{"compound": "ordered In0.25Al0.75N", "space_group": "P3m1", "method": "HSE06", "calculated widest gap near the Fermi level [eV]": 2.630, "calculated gap between filled and empty levels [eV]": 2.630}
{"compound": "Be2Zn3Se2Te3", "space_group": "Cm", "method": "GLLB-SC", "hole mass (harmonic mean over directions) [m_e]": 0.307}
{"compound": "RuNiSi2", "space_group": "P2_1", "method": "PBEsol", "remark": "without LO-TO splitting", "highest zone-center phonon frequency [cm⁻¹]": 441}
{"compound": "PtPd2Hg(010) surface", "space_group": "C2/m", "system": "7.3 Å thick film", "method": "vdW-DF-C09", "density of states within about 0.2 eV of the Fermi level [states/eV per atom]": 1.083}
{"compound": "BaCd2Sb2(10-11) surface", "space_group": "P-3m1", "system": "3.7 Å thick film", "method": "PBE", "calculated smallest direct gap [eV]": 1.020}
{"compound": "cubic cobalt diselenide", "method": "PBEsol", "net magnetic moment [μB per atom]": 0.17}
{"compound": "Ba2ZrHfO6", "space_group": "P4/mmm", "system": "Cl incorporated on the O sublattice (ClO) (next to 1 Hf and 1 Zr), 8.33% Cl-doped", "method": "PBE", "lattice constant a [Å]": 4.223, "lattice constant c [Å]": 8.856, "mean distance from the doped site to its 2 nearest neighbours [Å]": 2.530, "change in volume per atom [%]": 5.154}
{"compound": "ZrVP(001) surface", "space_group": "Pnma", "system": "11.7 Å thick film", "method": "r2SCAN", "density of states within about 0.2 eV of the Fermi level [states/eV per atom]": 0.710}
{"compound": "ZrSi2N4", "space_group": "I-42d", "method": "GFN1-xTB (tight binding)", "volume [Å³ per atom]": 11.3}
{"compound": "MnFe2Ni3(110) surface", "space_group": "Pmmm", "system": "8.1 Å thick film", "method": "MEAM (force field)", "surface energy [J/m²]": 1.83}
{"compound": "Mg2TiSnO6", "space_group": "R3", "method": "PBEsol", "formation energy [eV per atom]": -2.57}
{"compound": "TlGaGe2Te2", "space_group": "R3m", "system": "free-standing 2D crystal, 1 ML", "method": "r2SCAN+rVV10", "remark": "doubtful", "electron affinity [eV]": 5.22}
{"compound": "YNbO4 (yttrium orthoniobate)", "space_group": "P2_1", "system": "(001) slab, 10.6 Å thick film", "method": "PBE", "ionization potential [eV]": 3.52}
{"compound": "Cu", "space_group": "Fm-3m", "system": "(001) surface, 19.6 Å film", "method": "WC", "density of states within about 0.2 eV of the Fermi level [states/eV per atom]": 0.324}
{"compound": "Re3Te2Se2Br", "space_group": "P-1", "system": "free-standing 2D crystal, 1 ML", "method": "PBE+D3(BJ)", "mean distance to the nearest neighbour [Å]": 2.570, "height between the outermost atoms [Å]": 8.304, "lattice constant a [Å]": 6.664, "lattice constant b [Å]": 6.826}
{"compound": "Hf4N3", "space_group": "I4/mmm", "system": "(100) surface, 6.7 Å film", "method": "PBEsol", "density of states within about 0.2 eV of the Fermi level [states/eV per atom]": 0.531}
{"compound": "CaF2-type cobalt disilicide", "system": "Ge incorporated on the Si sublattice (GeSi), 1 in every 16 substituted", "method": "PBEsol", "lattice constant a [Å]": 5.329, "mean distance from the doped site to its 4 nearest neighbours [Å]": 2.335, "change in volume per atom [%]": 0.887}
{"compound": "Bi2InSbTe6", "system": "neutral Sb-on-Bi antisite (site 1 of 2) in a sheet, 20-atom cell, from the pure elements", "method": "PBEsol", "formation energy [eV]": 0.22}
{"compound": "HfO2 (hafnium(IV) oxide)", "space_group": "P4_2/nmc", "system": "(100) slab, 5.4 Å thick film", "method": "PW91", "remark": "doubtful: it includes the strain energy of another functional's geometry", "surface energy [J/m²]": 1.80}
{"compound": "Sn3SeTe2", "space_group": "P-3m1", "system": "Sb substituting for Se, under -0.75% of biaxial strain in the (0001) plane ({111} on the underlying cubic axes), 1 in 4", "method": "PBEsol", "substitution energy [eV]": 0.99}
{"compound": "ordered NiAs0.5Sb0.5", "space_group": "P-6m2", "method": "r2SCAN", "volume [Å³ per atom]": 15.7}
{"compound": "ZnGa2S4", "space_group": "R-3m", "system": "sheet, 2 layers", "method": "r2SCAN+D3(BJ)", "mean electron effective mass [electron masses]": 0.20}
{"compound": "α-aluminum(III) oxide(0001) surface", "system": "6.6 Å thick film", "method": "PBE", "mean distance to the nearest neighbour [Å]": 1.790, "distance between the film's outermost nuclei [Å]": 4.372, "shortest distance between two atoms [Å]": 1.701}
{"compound": "NbMoS4", "space_group": "Cm", "system": "free-standing 2D crystal, 3 monolayers", "method": "PBE+D3(BJ)", "work function [eV]": 6.07}